With r²SCAN+rVV10, we obtain for Mg2As2Te2Se3 (P-3m1, #164) a density of 5.28 g/cc, an energy relative to competing phases of 28 meV/atom and an energy of cohesion of 3.19 eV atom⁻¹.
With a thermal average over PBEsol's bands (fitted to HSE06's), we obtain for ilmenite-type CaSnO3 (carriers: electrons) a HSE06 conductivity effective mass of electrons of 0.395 m_0.
Calculations on TiVAlN (P6_3mc, #186) with r²SCAN yield a formation energy of -1.08 eV atom⁻¹.
With AMSET without the carriers' screening of phonons (r²SCAN's bands fitted to HSE06's, with spin-orbit coupling), we obtain for cubic Ag2MoO4 (temperature: 900, bands: hse06, carriers: electrons, doping: 19) a Seebeck coefficient calculated with AMSET at 900 K and an electron concentration of 10¹⁹ cm⁻³ of -461 μV/K, a peak n-type thermoelectric power factor S²σ at 900 K from AMSET of 0.9 μW/(cm K²), a maximum n-type power factor along the best axis at 900 K (AMSET) of 0.9 μW/(cm K²), an n-type power factor anisotropy at 900 K (AMSET, best-axis peak over worst-axis value at the same doping) of 1.0 and a zT_max (n-type, 900 K, assumed κ_lat) of 0.08.
Calculations on SrPbS2 (P4/mmm, #123) with r²SCAN+rVV10 yield a V/N of 26.7 A^3/atom.
Calculations on AgCuGa2Te2Se2 (C2) (temperature: 300) with HSE06 yield a BTE-predicted c-direction phonon thermal conductivity κ_ph at 300 K in HSE06 of 2.09 W/m-K.
Calculations on KAcTe2 (Fd-3m, #227) with r²SCAN+rVV10 yield a V/N of 40.5 A^3/atom.
Calculations on Li2Cu8B19C22N19I10 (P1, #1) with HSE06 yield a calculated energy gap of 0.58 eV.